DFT results

Calculations on Al<sub>2</sub>SiO<sub>5</sub>/GaN(0001) interface with a nearby nitrogen vacancy (6.1 Å into the GaN from interface 2, the N face, (000-1), of GaN against Al2SiO5, at a site bonded to 4 Ga) with HSE06 hybrid DFT (remark: one site in one model) yield a total spin moment in charge state +1 of 0.00 μB and a shortest distance between Ga atoms on opposite sides of the vacancy, charge state +1 of 3.03 Å. With DFT (PBEsol), we obtain for Si/Ti co-substituted Pca2₁ ZrO<sub>2</sub> (Si on 3.12% of cation sites, Ti on 3.12% of cation sites) (stress-free, one quasi-random Zr30SiTiO64 cell, single domain, axis 1 the long one and 3 along the polarization as counted from fluorite) (remark: not checked against measurements; the polar phase is strongly distorted; functionals disagree widely) a d33 piezoelectric coefficient of -3.7 pm/V and a thin-film piezoelectric coefficient d33,f along c, substrate-clamped of -5.62 pm/V. Calculations on the band of the C-C stretch of CH3 bonded to C (mixed with the N-C stretch of CH2 bonded to C and N; N-C stretch of CH3 bonded to N; the 2nd highest in wavenumber of 3 such; one mode per cell) at the reacting site after the step Hf(NEtMe)4 → Hf(NEtMe)3* + NEtMe* on adsorbate-free Si(100) with tilted dimers in a p(2×2) arrangement (1.2 nm² cell) with rev-vdW-DF2 (remark: not checked against measurements; the product may have lower forms) yield a per-cell infrared absorption intensity for light polarized normal to the surface of 5.5 km/mol. Calculations on the reaction 2 Ru(Me-amd)2(CO)2(g) + 6 SiH3Cl(g) → Ru2Si3(s) + 4 CH3NCCH2(g) + 3 SiCl2(g) + 4 HCN(g) + 4 CO(g) + 15 H2(g) (Me-amd: N,N'-dimethylacetamidinate) with RPBE//rev-vdW-DF2 (remark: this method missed its lab check, putting depositions too far uphill) yield a reaction energy (electronic) of 15.54 eV, a reaction free energy at 200 °C with each gas at 1 bar of -1.44 eV, a reaction free energy at 300 °C with each gas at 1 bar of -4.43 eV and a reaction free energy at 400 °C with each gas at 1 bar of -7.43 eV. Calculations on a C atom (in CH3Al; bonded to 3 H and Al) of reacted AlMe3 (split into CH3Al (on Pt) and 2 × CH3 (on Pt)) on clean Pt(111) surface (coverage 0.94 per nm²) with RPBE ΔSCF on r²SCAN+rVV10 geometries (remark: not checked against measurements; other products may be lower) yield a vacuum-referenced C 1s BE shift (adsorbate-free substrate's work function added) from the vapor-phase AlMe3 value for C with bonds to 3 H and Al of -0.55 eV. With r2SCAN meta-GGA, we obtain for bulk AlP (F-43m) in which C substitutes for 6.25% of the P (N_C = 1.5×10²¹ cm⁻³) (periodic array of neutral dopants, at the undoped r2SCAN lattice, no spin-orbit coupling) (remark: the same calculation in HSE06 missed its lab check) a hole conductivity effective mass of 0.679 m₀ and a ħω_p of 1.76 eV. Calculations on missing O atom near the interface of amorphous HfO<sub>2</sub> with amorphous Al<sub>2</sub>O<sub>3</sub> (0.9 Å into the amorphous Al2O3 from interface 1, at a site bonded to 2 Al + 1 Hf) with HISS (remark: one site in one model; a lower structure may be missing; the same calculation in HSE06 missed its lab check) yield a +2/0 trap level above the valence band edge of amorphous HfO<sub>2</sub> of 4.32 eV. With optB88-vdW//rev-vdW-DF2, we obtain for the elementary step HCOOH* → CHOH* + O* over Mo(321) in the presence of 1.2 adsorbed PhEt molecules per nm² (1.67 nm² cell, PhEt: ethylbenzene) (remark: the same calculation in rev-vdW-DF2 missed its lab check on clean surfaces' barriers; the clean surface's cell may differ in width) a ΔΔE_TS (covered − clean, each vs. gas phase) of -0.16 eV.